We ran PBEsol on NaBr (P63/mmc) (at 3 GPa) and found that its volumetric mass density is 3.057 g/cm^3, its mean distance to the closest neighbouring atom is 2.752 angstrom and its mean distance between the sodium site and the 4 closest atoms is 2.774 angstrom. Experimentally, NaBr (rock salt, Fm-3m) at ambient pressure has a density of 3.203 g/cm³ (298 K, X-ray density).
When W2Pt2Se5Te3 (P3m1) is calculated with rVV10, the mean density of states in a window of roughly ±0.4 eV centred on EF is 0.456 states/eV per atom.
We ran SOGGA11 on La2Co2PbGe3Si2 (Cm) (remark: doubtful: it includes the strain energy of another functional's geometry) and found that its formation enthalpy is -0.62 eV/atom.
When RuAsSe (P21/c) (keeping the FeAsSe lattice) is calculated with PBEsol, the directionally averaged hole effective mass (harmonic mean) is 0.720 m₀.